Calculated properties

Calculations on amorphous germanium-arsenic-antimony-selenium (28 at.% Ge, 26 at.% As, 15 at.% Sb and 31 at.% Se) with r2SCAN+rVV10 (remark: a learned potential made the glass; its conductivities tend to be high) yield a Cahill-Watson-Pohl minimum thermal conductivity at T = 300 K of 0.36 W/mK, a Cahill–Pohl κ<sub>min</sub> in the high-temperature limit of 0.36 W/mK, a v<sub>L</sub> of 2.81 km/s and a transverse sound velocity of 1.56 km/s. Calculations on amorphous germanium-tellurium-sulfur (7 at.% Ge, 38 at.% Te and 55 at.% S) with r2SCAN+rVV10 (remark: a learned potential made the glass) yield a static dielectric constant ε<sub>0</sub> of 19.0. With r2SCAN with HSE06's shift, we obtain for a-Hf₀.₈₁Mg₀.₁₉OxNy (N/(N+O) = 0.39) (remark: a learned potential made the glass) a calculated E<sub>g</sub> (Tauc) of 3.514 eV and a refractive index at 633 nm of 2.337. Calculations on amorphous Zn<sub>22.2</sub>Al<sub>15.1</sub>Ga<sub>7.1</sub>O<sub>55.6</sub> with r²SCAN (remark: a learned potential made the glass) yield a static dielectric constant ε<sub>0</sub> of 10.461.